At the N12 level, ZnCu3Y2 in R-3m, no. 166 (fixed Y2Ir3Zn cell) shows a density of states within about 0.2 eV of the Fermi level of 0.640 states/eV per atom.